Crystal  Space group  Method  Result
cubic Ca4As3  I-43d  r²SCAN+rVV10  nearest-neighbour Ca–As distance 2.96 angstrom
Sr2CuO2F2  I4/mmm  r²SCAN+U  nearest-neighbour Cu–O distance 1.92 angstrom; nearest-neighbour Sr–F distance 2.47 angstrom